DD-r²SCAN gives a complex of a substitutional bismuth impurity and a substitutional gallium impurity in diamond-cubic germanium (energetically preferred configuration in each charge state) a relaxation volume ΔV_rel of the 0 charge state of 16.4 Å³, a formation energy sensitivity to equibiaxial tensile strain in the (001) plane for the defect with charge 0, ∂E_form/∂ε of -98 meV/% and a formation energy change per unit tensile strain under [110] uniaxial stress, defect charge 0 of -48 meV/%. r²SCAN on HSE06 geometries gives a complex of a germanium-for-yttrium substitution and a nitrogen-for-oxygen substitution in C-type yttrium(III) oxide (charge +3, spin 1/2, on the Y site with 6 O at a mean 2.28 Å, about C1 symmetry, nucleus: Y with 6 O at 2.18 to 2.42 Å, 3.3 Å from the atom with the most spin) (remark: the isotropic part lacks core polarization) an isotropic part of the ⁸⁹Y hyperfine tensor of -7.50 MHz and an anisotropic ⁸⁹Y hyperfine parameter b (A∥ = a + 2b) of -1.28 MHz. RPBE predicts that diffusion of the pair of substitutional Cl and a vacancy on Si sites in bulk MnP-type NiSi (remark: not checked against measurements) has an E_mig of 1.27 eV. RPBE predicts that Ta3B4 (Immm) (remark: not checked against measurements) has a (ħω_p,a)² of 40.7 eV², a square of the intraband plasma energy along the b axis of 33.1 eV² and a squared Drude plasma frequency (ħω_p)² along c of 29.7 eV². r²SCAN+rVV10 gives the reaction Ge-Ge + H2 → Ge-H + H-Ge of one molecule with one Ge-Ge bond in GeSe (amorphous) (at one 2.52 Å bond picked as typical, with the attacked Ge bonded to 4 Ge, and the leaving Ge to 2 Se and 2 Ge at angles of 85°, 114° and 120° to the bond) (remark: a learned potential made the glass; other bonds change too) a reaction-energy zero-point correction ΔZPE (free gas and pristine glass as reference) of 0.13 eV. PBEsol predicts that O diffusion along the coincidence interface of Cu(111) with Si-terminated 3C-SiC(111) (matched at 13:9 surface cells, rotated by 13.9°, SiC strained by -1.4% and -1.4%) (remark: the same calculation in r2SCAN missed its lab check; an idealized interface) has a [-101] diffusion activation energy, migration plus any defect formation of 1.63 eV, a [1-21] diffusion activation energy, migration plus any defect formation of 1.63 eV, a change in diffusion activation energy from bulk to boundary (direction of lowest activation energy) of 1.06 eV and a Qgb,min − Q_bulk + E_seg of -1.37 eV. PBEsol ΔSCF on r²SCAN+rVV10 geometries predicts that a Si atom (in Cl2Si; bonded to 2 Cl, and to 2 Si of the surface) of the adsorbed product of the step SiCl3* → SiCl2* + Cl* (earlier: Si2Cl6 dissociates at its bond to SiCl3; SiCl3 = trichlorosilyl) on clean (100) surface of silicon with p(2×2) ordering of buckled dimers (coverage 0.85 × 10¹⁴ cm⁻²) (remark: not checked against measurements; the product may have lower forms) has a chemical shift ΔEb of the silicon 2p3/2 binding energy relative to silicon bonded to 3 chlorine atoms and to silicon in Si2Cl6 vapour of -2.93 eV. r²SCAN+rVV10 gives the band of the symmetric N-H stretch of weakly hydrogen-bonded NH2 bonded to Hf and Si (2 modes per cell) at the reacting site after the step N-H* + N-HfCl3* → (N)2HfCl2* + HCl (earlier: HfCl4 binds at N-H and loses Cl as HCl) on β-Si3N4(0001) functionalized with NH2 at 6.0/nm² and NH at 6.0/nm² (simulation cell of 1.5 nm²) (remark: not checked against measurements; the product may have lower forms) an IR intensity per cell from the dynamic dipole normal to the surface of 3.2 km/mol. LAK on r²SCAN geometries gives an O atom (bonded to 2 In and 2 Zn; 2.90 Å from the defect) at an O vacancy (charge 0; the missing O was bonded to 2 In and 1 Zn; nearest metals In at 1.5 Å, In at 1.9 Å, Zn at 2.1 Å, Zn at 3.6 Å and In at 3.6 Å) in amorphous oxide of In and Zn in the atomic ratio 2:1 (remark: such values missed their lab check; a learned potential made the glass; includes a lasting rearrangement of the glass) a ¹⁷O C_Q of 1.28 MHz. r²SCAN predicts that an added oxygen atom in amorphous Ni50Zr50 (one amorphous cell, bottleneck saddle of the minimum-barrier percolation path, Ni 1.92 Å, Zr 2.06 Å, Zr 2.10 Å, Zr 2.17 Å nearby, zero-point energy excluded) (remark: not checked against measurements; a site's energy may be too low, if the glass itself settled; a most stable site has a host atom moved to another place, and a lower one may have been missed; for H in metallic glasses such barriers are mostly above the measured ones; a learned potential made the glass) has a diffusivity activation energy (Ea) of 1.90 eV. HSE06 on r²SCAN geometries predicts that an O atom (bonded to 1 In, 1 Ga and 2 Zn; 3.41 Å from the defect) at an O vacancy (charge 0; the missing O was bonded to 2 In and 1 Zn; nearest metals Zn at 1.3 Å, In at 2.1 Å, In at 2.2 Å, Ga at 2.9 Å and Ga at 3.0 Å) in a-InGaZnO (In:Ga:Zn = 2:1:3) (remark: such values missed their lab check; a learned potential made the glass) has a ¹⁷O C_Q of -3.16 MHz. r²SCAN+rVV10 on rescaled r²SCAN geometries predicts that an argon interstitial in palladium (Pd) (Fm-3m) (other low-energy configuration (not the ground-state site), Ar next to 6 Pd, Pd host atoms pushed off lattice sites, d = 1.38 Å to nearest ideal Pd site) (remark: not checked against measurements; run without spin, though r2SCAN would give the crystal moments; the small cell strains the interstitial, raising its energy) has an energy relative to r2SCAN's most stable site (Ar next to 13 Pd, host Pd displaced off the lattice sites), without zero-point energy of 0.00 eV.